C8H6N2O2Se4 [P-1, triclinic] by rVV10 → enthalpy of formation -0.10 eV atom⁻¹
Ca2ScBiO6 [Fm-3m, cubic] by hybrid DFT (HSE06) → enthalpy of formation -2.36 eV atom⁻¹
Co2Pt2Ni3 [Cmmm] by DFT-PBEsol → enthalpy of formation 0.01 eV atom⁻¹
Te2As2Se [R-3m, rhombohedral] by RPA@r2SCAN → enthalpy of formation -0.04 eV atom⁻¹
Mn4Co2PbSi [P-4m2, tetragonal] by DFT-PBEsol (remark: doubtful) → enthalpy of formation -0.01 eV atom⁻¹
PbMgSeTe [P2/m, monoclinic] by DFT (r2SCAN) → enthalpy of formation -0.83 eV atom⁻¹
SrCu2O4 [I41/a, tetragonal] by MACE-MPA-0 (machine-learned potential) → enthalpy of formation -1.43 eV atom⁻¹
Co8Ga [I4/mmm, tetragonal] by hybrid DFT (HSE06) (remark: doubtful: it includes the strain energy of another functional's geometry) → enthalpy of formation -0.18 eV atom⁻¹
Co3Ni [P4/mmm, tetragonal] by DFT-PBEsol → enthalpy of formation 0.01 eV atom⁻¹
Ca3AsClBr2 [P4/mmm, tetragonal] by hybrid DFT (HSE06) → enthalpy of formation -2.03 eV atom⁻¹
Ta3P4 [Immm, orthorhombic] by PET-OMat-S (machine-learned potential) → enthalpy of formation -0.66 eV atom⁻¹
Sn5C2Si3 [Imm2] by DFT (r2SCAN) → enthalpy of formation 0.81 eV atom⁻¹
Tl2LiMnH6 [P-3m1] by r2SCAN+rVV10 → enthalpy of formation 0.05 eV atom⁻¹
ZnCN2 [P63/mmc] by RPA@r2SCAN → enthalpy of formation -0.02 eV atom⁻¹
In2Ga2SnO8 [C2/m, monoclinic] by MACE-MPA-0 (machine-learned potential) (remark: doubtful: it relaxed to a cell whose proportions differ from the given one's by over 8%) → enthalpy of formation -1.76 eV atom⁻¹
Al3As2Sb [P31m, trigonal] by DFT (r2SCAN) → enthalpy of formation -0.47 eV atom⁻¹